Calculated properties

compound & space group & functional & result \\
\hline
rhombohedral K2AmTe3O12 & R-3m & DFT-r2SCAN & average QTAIM atomic volume of K 24.2 Å^3; average QTAIM atomic volume of Am 15.8 Å^3; average QTAIM atomic volume of Te 8.5 Å^3; average QTAIM atomic volume of O 16.1 Å^3 \\
orthorhombic Cd2(C4O4)(OH)2 & Pbca & r2SCAN+rVV10 & H–O nearest-neighbor distance 0.97 Å; C–O nearest-neighbor distance 1.25 Å; Cd–O nearest-neighbor distance 2.22 Å \\
monoclinic silicon dioxide & Cc & DFT-r2SCAN & elastic constant C46 8.4 GPa \\
Ba2NiPaO6 & Fm-3m & r2SCAN+U & Ba 5d partial density of states at the Fermi level per eV per Ba atom 0.003; Ni 3d partial density of states at the Fermi level per eV per Ni atom 0.36; Pa 6d partial density of states at the Fermi level per eV per Pa atom 0.018; Pa 5f partial density of states at the Fermi level per eV per Pa atom 0.16; O 2p partial density of states at the Fermi level per eV per O atom 0.19 \\
TiTe & P4/nmm & r2SCAN+rVV10 & Ti–Te nearest-neighbor distance 2.81 Å \\
monoclinic C16H13N3O & Pc & r2SCAN+rVV10 & electron effective mass along the b axis 2.0 m_0; effective electron mass in the c direction 3.2 m_0; electron effective mass perpendicular to the bc plane 15 m_0 \\
RbCoMnCl6 & P1 & r2SCAN+U+rVV10 shifted to the HSE06 gap & refractive index in the long-wavelength limit 1.83; electronic contribution to the dielectric constant 3.34; n(589 nm) 2.07; birefringence Δn at long wavelengths 0.237; Δn at 589 nm 0.675; absorption threshold for vertical transitions at α = 1 μm⁻¹ 2.15 eV \\
monoclinic K2NaCu2Cl6 & C2/m & r2SCAN+U+rVV10 & calculated Eg 0.00 eV \\